DFT results

Cu2ZnGeTe4 (space group I-4), uniaxially strained by +1.5% along [001], zero transverse strain / r2SCAN / E_strain 1.356 meV atom⁻¹ / axial stress under uniaxial loading (tensile positive) 1.115 GPa
B2 RuGa, -1.5% (001) biaxial strain / PET-OMAD-S (machine-learned potential) / E_strain 5.312 meV atom⁻¹ / average of the two in-plane principal stresses (tension taken as positive) -4.335 GPa
inverse perovskite Sr3GeO (space group Pnma), uniaxially strained by +2.4% along [010], zero transverse strain / PBEsol / E_strain 4.050 meV atom⁻¹ / axial stress under uniaxial loading (tensile positive) 2.114 GPa
K2Li2SrP2 (space group R-3m), -3% (0001) biaxial strain / r2SCAN / E_strain 7.581 meV atom⁻¹ / average of the two in-plane principal stresses (tension taken as positive) -1.432 GPa
U4ReOsAl6 (space group P-3m1), +4.5% uniaxial strain along [0001], other dimensions held / r2SCAN (remark: doubtful) / E_strain 25.10 meV atom⁻¹ / axial stress under uniaxial loading (tensile positive) 9.132 GPa
Rh3Zn2Sb (space group P-3m1), -1.6% uniaxial strain along [11-20] / LDA (remark: doubtful) / E_strain -0.042 meV atom⁻¹
LaLuO3 (space group P3m1), +1.5% uniaxial strain along [11-20], other dimensions held / PET-OMAD-S (machine-learned potential) (remark: doubtful: it relaxed to a cell whose proportions differ from the given one's by over 8%) / E_strain 2.966 meV atom⁻¹ / axial stress under uniaxial loading (tensile positive) 4.779 GPa
molybdenum digermanide (space group P6222), +1.5% (0001) biaxial strain / HSE06 / E_strain 6.901 meV atom⁻¹ / average of the two in-plane principal stresses (tension taken as positive) 4.813 GPa
hexagonal lanthanum oxysulfide, +4.5% biaxial strain in (0001), no Poisson relaxation / MACE-MPA-0 (machine-learned potential) / E_strain 47.10 meV atom⁻¹ / average of the two in-plane principal stresses (tension taken as positive) 7.518 GPa
Ba2Lu2O5 (space group Ima2), -0.75% biaxial strain in the (100) plane / r2SCAN / E_strain 1.304 meV atom⁻¹ / average of the two in-plane principal stresses (tension taken as positive) -1.683 GPa
Ca2Ni6SnC (space group R-3m), -2.4% (0001) biaxial strain / SevenNet-0 (machine-learned potential) / E_strain 7.195 meV atom⁻¹ / average of the two in-plane principal stresses (tension taken as positive) -3.195 GPa
D019 Ni3In, +4.5% biaxial strain in (0001), no Poisson relaxation / CHGNet 0.3.0 (machine-learned potential) / E_strain 46.09 meV atom⁻¹ / average of the two in-plane principal stresses (tension taken as positive) 10.48 GPa
LaY2ScP4 (space group Imma), -2.25% (001) biaxial strain / SOGGA11 / E_strain 13.24 meV atom⁻¹ / average of the two in-plane principal stresses (tension taken as positive) -3.961 GPa
Cd4OS3 (space group Pmn21), uniaxially strained by +3% along [100], zero transverse strain / r2SCAN (remark: doubtful: two programs disagree under PBEsol) / E_strain 5.667 meV atom⁻¹
Ba2OTe (space group P4/nmm), -3% biaxial strain in the (001) plane, other dimensions held / MACE-MPA-0+D3(BJ) (machine-learned potential) / E_strain 20.06 meV atom⁻¹ / average of the two in-plane principal stresses (tension taken as positive) -3.559 GPa
Zr8MnNi (space group C2/m), +1.5% uniaxial strain along [010], other dimensions held / PET-OMat-S (machine-learned potential) / E_strain 2.165 meV atom⁻¹ / axial stress under uniaxial loading (tensile positive) 2.237 GPa